First-principles data

HSE06 hybrid DFT predicts that the (110) surface of Bi2Si2O7 (C2/m) (5.6 Å film) has a calculated E_g^dir of 3.994 eV.

r2SCAN meta-GGA gives iridium substituting for silicon (Ir(Si)) in akimotoite (MgSiO₃) (substituted fraction x = 1/14) (remark: doubtful: the run may have ended in a false, metastable or unconverged electronic or spin state) a substitution energy E_sub of 7.62 eV.

GGA-PBEsol predicts that Hf₄FePt (101) (No. 124) (t_film = 8.3 Å) has a density of states N(E) averaged over approximately E_F ± 0.2 eV of 1.096 states/eV per atom.

HSE06 hybrid DFT gives Pt₂AuZn₆ (010) (No. 12) (t_film = 7.6 Å) a WF of 4.38 eV.

GGA-PBEsol predicts that Pd₅Cu₄ (No. 139) has a c33 of 214.7 GPa, a c44 of 93.78 GPa, a ν_VRH of 0.364, a polycrystalline longitudinal sound velocity of 4.888 km s⁻¹, a shear sound speed (polycrystalline) of 2.257 km s⁻¹ and a Debye temperature Θ_D from the average sound velocity of 319.9 K.

rev-vdW-DF2 gives an isolated sheet of Ag₂TcI₆ (No. 148) (thickness of 2 layers) a WF of 5.51 eV.

r2SCAN meta-GGA predicts that Au₂AgZn (No. 166) has a density of states N(E) averaged over approximately E_F ± 0.2 eV of 0.245 states/eV per atom and a mean carrier speed at the Fermi energy of 12.11 10⁵ m/s.

r2SCAN+SOC predicts that vanadium substituting for titanium in Ti₂C (No. 141) (substituted fraction x = 1/16) has a substitution energy E_sub of 0.51 eV.

GGA-PBEsol gives a neutral Ni vacancy (site 1 of 2) in FeCoNiB3 (Cm) (36-atom cell) a density of states N(E) averaged over approximately E_F ± 0.4 eV of 0.478 states/eV per atom, a spin polarisation in the vicinity of the Fermi level of -1.37 %, a net spin magnetic moment per cell of 3.562 μB and a maximum local spin moment of 0.765 μB.

HSE06 hybrid DFT predicts that neutral oxygen in an interstitial position (Oᵢ) in NbMo₆ (No. 148) (35-atom supercell) has a density of states N(E) averaged over approximately E_F ± 0.4 eV of 0.456 states/eV per atom.

HSE06 hybrid DFT predicts that Ca substituting for Mg in MgLaCuZn (F-43m) (1 in 8) (remark: doubtful) has a substitution energy E_sub of 0.44 eV.

BEEF-vdW gives cobalt substituting for copper (Co(Cu)) in Rh₂PtCuAl₈ (No. 21) (substituted fraction x = 1/4) (remark: doubtful: it includes the strain energy of another functional's geometry) a substitution energy E_sub of 0.12 eV.

r2SCAN meta-GGA predicts that TiNb₂Pt (No. 131) has a unit cell dimension a of 5.130 Å and a lattice parameter c of 5.120 Å.

MACE-MPA-0 (machine-learned potential) gives PtNi₃ (112̄0) (No. 166) (t_film = 3.9 Å) a specific surface energy of 2.07 J/m^2.

r2SCAN meta-GGA gives Ca₂PtAuN (No. 123) a unit cell dimension a of 4.991 Å and a lattice parameter c of 3.856 Å.

HSE06 hybrid DFT predicts that Y₅SiSe₅ (100) (No. 12) (t_film = 12.1 Å) has a calculated electronic band gap of 0.00 eV.

r2SCAN meta-GGA gives the neutral scandium self-interstitial (Scᵢ) in Sc₈N₅ (No. 166) (52-atom supercell) a largest displacement of a host atom of 0.332 Å.

r2SCAN0 predicts that yttrium substituting for indium (Y(In)) in delafossite CuInO₂ (substituted fraction x = 1/7) has a calculated largest energy gap near the Fermi level of 2.941 eV and a calculated occupied-unoccupied gap of 2.941 eV.

HSE06 hybrid DFT predicts that a (001) slab of Ni₃GeSi₂ (thickness ≈ 8 Å, indexed as {101} in the underlying tetragonal cell, Pd substituted for the outermost Ni) has a density of states N(E) averaged over approximately E_F ± 0.2 eV of 0.346 states/eV per atom.

GGA-PBEsol gives a neutral iridium-site vacancy (V(Ir)) in SrIrCuO₅ (No. 15) (32-atom supercell) (remark: doubtful: the cell, or its vacuum, may be too small for this result) a density of states N(E) averaged over approximately E_F ± 0.4 eV of 0.651 states/eV per atom, a spin polarisation in the vicinity of the Fermi level of -11.60 %, a net spin magnetic moment per cell of 1.139 μB and a maximum local spin moment of 0.419 μB.

GGA-PBEsol gives ordered Mg₀.₅Hg₀.₅S (100) (No. 33) (t_film = 3.5 Å) an ionization potential of 5.82 eV.

TM predicts that LaNi₂GeSb (110) (No. 129) (t_film = 4.3 Å) (remark: doubtful: it includes the strain energy of another functional's geometry) has a specific surface energy of 1.37 J/m^2.

HSE06 hybrid DFT predicts that a neutral indium-site vacancy (V(In)) in Au₉CuIn₂ (No. 123) (24-atom supercell) has a density of states N(E) averaged over approximately E_F ± 0.4 eV of 0.245 states/eV per atom.

r2SCAN meta-GGA predicts that In₂GaAs₂Sb (No. 119) has a unit cell dimension a of 4.314 Å and a lattice parameter c of 18.44 Å.

vdW-DF2 gives the (10-10) surface of Y3AsS2 (P-3m1) (10.2 Å film) a WF of 3.17 eV.

optPBE-vdW gives Ta4CoAl (P4/mcc) a density of states N(E) averaged over approximately E_F ± 0.4 eV of 0.884 states/eV per atom.

GGA-PBEsol gives a neutral hafnium-site vacancy (V(Hf)) (site 3 of 3) in Hf₃Zr₂C₃N₂ (No. 1) (supercell size: 30 atoms, reference: pure elements) an E_form of 8.64 eV.

vdW-DF gives ordered Hf₀.₇₅Ti₀.₂₅Mo₂ (No. 115) a density of states N(E) averaged over approximately E_F ± 0.4 eV of 0.646 states/eV per atom.

PET-OMat-S (machine-learned potential) gives neutral magnesium on the zinc site (Mg(Zn)) (site 2 of 4) in Mg₃ScZn₈ (No. 156) (supercell size: 36 atoms, reference: pure elements) an E_form of 0.52 eV.

HSE06 hybrid DFT gives CaNbO₄ (110) (No. 2) (t_film = 3.7 Å) a calculated electronic band gap of 4.46 eV.

HSE06+D3(BJ) predicts that phosphorus substituting for selenium (P(Se)) (site 1 of 6) in TaWSSe₃ (No. 8) (substituted fraction x = 1/12) (remark: doubtful: it includes the strain energy of another functional's geometry) has a substitution energy E_sub of 1.70 eV.

HSE06 hybrid DFT predicts that the (110) surface of Hf3Zr2C5 (I4/mmm) (4.6 Å film) has a WF of 3.09 eV.